Simulation summary

1. monoclinic HfO2 in P21/c, In on Hf's site, charge +1, spin 1, about C1 symmetry, nucleus: O with 2 Hf at 2.14 to 2.29 Å and 1 In at 2.21 Å, with the most spin: r²SCAN on HSE06 geometries (remark: a lower, rearranged state exists; in a test radical the isotropic part was over 25% off the all-electron value) ¹⁷O A$_{iso}$ -41.9 MHz, ¹⁷O axial hyperfine parameter b with A∥ = a + 2b -50.9 MHz